1. fluorite-type PtGa$_{2}$ (Fm$\bar{3}$m, No. 225), wavelength: 633, thickness: 10: GGA-PBEsol minimum plasma frequency over polarization directions 8.26 eV, ratio of the two largest principal plasma energies (smaller/larger) 1, reflectance at 633 nm 80 %, negative of the ratio of the real to the imaginary part of the permittivity at 633 nm 2.01, lightness L* 85, CIE a* 3